Calculated properties

- Ga6Mn5 (C2/m, no. 12): DFT-r2SCAN elastic tensor component C11 170 GPa, elastic tensor component C12 45.8 GPa, elastic tensor component C13 32.7 GPa, elastic tensor component C22 153 GPa, elastic tensor component C23 55.4 GPa, elastic tensor component C33 154 GPa
- Ba2GeIr3O12 (R-3m, no. 166): DFT-r2SCAN volume 13.5 A^3/atom
- LaCr3Ti4O12 (Im-3): r²SCAN+U reflectance (λ = 450 nm) 15 %, reflectance (λ = 550 nm) 20 %, reflectance (λ = 633 nm) 20 %, reflectance (λ = 650 nm) 19 %
- Ti3PdZn4 (P4/mmm): DFT-r2SCAN electric field gradient Vzz at Pd -1.15 ×10²¹ V/m², (Vxx − Vyy)/Vzz at the Pd site 0.00, magnitude of the Pd quadrupole coupling constant 18.4 MHz, max. NQR freq. (Pd) 5.51 MHz